Q: What does r2SCAN give for a CoMn3Pd2(10-13) slab [P-3m1]?
A: The E_surf is 1.91 J m⁻².